Simulation summary

monoclinic SnPtSSe$_{3}$ [Cm, no. 8] / optB88-vdW / reciprocal of the direction-averaged inverse hole effective mass 0.357 mₑ
monoclinic Hg$_{2}$Mg$_{4}$S$_{2}$Te$_{3}$Se [Cm, no. 8] / GGA-PBEsol (remark: doubtful: the gap is so narrow that the bands may be inverted) / conduction-band effective mass 0.06 mₑ
hexagonal BaAgBi [P6$_{3}$/mmc, no. 194] / r²SCAN / enthalpy of formation -0.79 eV/atom
tetragonal PtRhCo$_{8}$ [P4/m, no. 83], 1:1 superlattice / MACE-MPA-0 (machine-learned potential) / bulk modulus B$_{0}$ 210 GPa
hexagonal V$_{4}$InGaC$_{2}$ [P-6m2, no. 187], 1:1 superlattice / GGA-PBEsol / computed VBM–CBM gap 0.00 eV
SnGeSe4 [P2221], 2 + 2 superlattice / DD-PBE0 / E$_{onset}$ (α = 10 μm⁻¹) 2.783 eV / R(589 nm) 23.64 % / RI at 589 nm 2.893 / extinction coefficient κ (λ = 589 nm) 0.000 / RI at 193 nm 1.923 / extinction coefficient κ (λ = 193 nm) 1.712
cubic NbVCr$_{4}$ [F-43m, no. 216], 1:1 superlattice / GGA-PBEsol / R(589 nm) 68.19 % / RI at 193 nm 0.875 / extinction coefficient κ (λ = 193 nm) 2.728
tetragonal Sc$_{6}$In$_{2}$CN [P4/mmm, no. 123], 1:1 superlattice / r²SCAN / volume 18.3 Å^3/atom
hexagonal RbInAsH [P6$_{3}$mc, no. 186] / HSE / volume 26.6 Å^3/atom
monoclinic Co$_{2}$V$_{2}$Se$_{3}$S$_{3}$ [Pm, no. 6], 1:1 superlattice / r²SCAN / density ρ 5.621 g/cm³ / mean NN distance 2.298 angstrom / a-axis length 6.137 angstrom / unit-cell parameter b 3.361 angstrom / lattice constant c 8.265 angstrom / lattice parameter β (conventional cell) 106.6 degrees
orthorhombic Sr$_{2}$SiGeO$_{6}$ [Pmma, no. 51], 2:2 superlattice / SevenNet-l3i5 (machine-learned potential) / Hill shear modulus 114.6 GPa / VRH Young's modulus 283.9 GPa / ν$_{VRH}$ 0.238 / polycrystalline longitudinal sound velocity 7.627 km s⁻¹ / shear sound speed (polycrystalline) 4.470 km s⁻¹ / θ$_{D}$ from the mean sound velocity 668.2 K
tetragonal Zr$_{2}$WGe$_{2}$ [P4/mbm, no. 127] / r²SCAN / computed VBM–CBM gap 0.00 eV